First-principles data

Rb2InBiBr6 in R3, Ba-for-Rb substitution (Ba(Rb)) (site 1 of 2), substitution level 1/6 by MVS (remark: doubtful: the run may have ended in a false, metastable or unconverged electronic or spin state) -> net spin magnetisation per cell 1.075 μ_B
delafossite LaCuO2 in R-3m, Er-for-La substitution (Er(La)), substitution level 1/13 by DFT-HSE06 -> net spin magnetisation per cell 3 μ_B, maximum site-projected spin moment 2.961 μ_B